compound	symmetry	functional	remark	E_f [eV/atom]	experimental value
Cd2AsBr	R3m	PET-OMat-S+D3(BJ) (machine-learned potential)	-	-0.3	-
Ag3Cu3Sn2	Pm	DFT (PBE)	-	0.0	-
Sn5C4Ge	P3m1	optB88-vdW	doubtful: it includes the strain energy of another functional's geometry	0.8	-
Eu2ZnAl3	R-3m	DFT (PBEsol)	-	-0.4	-
HfZrV2Si4	Pm	r2SCAN meta-GGA	doubtful: it includes the strain energy of another functional's geometry	-0.6	-
PtNbS2Se2	P3m1	r²SCAN+D3(BJ)-ATM	doubtful: it includes the strain energy of another functional's geometry	-0.5	-
Mg2PTe2	P63/mmc	PBE+D3(BJ)	-	-0.3	-
Sr4Bi2O	I4/mmm	PBEsol+D3	doubtful: it includes the strain energy of another functional's geometry	-1.6	-
mercury indium selenide	I-4	DFT (PBE)	-	-0.5	-
Cd2InC	Cmcm	MACE-MPA-0 (machine-learned potential)	-	0.8	-
BaCd2PSb	P3m1	MACE-MPA-0 (machine-learned potential)	-	-0.5	-
SnGe5Se2Te4	Cm	r²SCAN+rVV10	doubtful: it includes the strain energy of another functional's geometry	-0.1	-
BaCaSn2O6	P4/mmm	DFT (PBEsol)	-	-2.2	-
iron orthovanadate	Cmmm	DFT (PBEsol)	-	-1.9	FeVO4 (P-1): formation enthalpy -277.72 kcal/mol (298 K)
ordered In0.75Ga0.25Se	P3m1	PBEsol+D3(BJ)	doubtful: it includes the strain energy of another functional's geometry	-0.4	-
Sn3STe2	P-3m1	SevenNet-l3i5 (machine-learned potential)	-	-0.3	-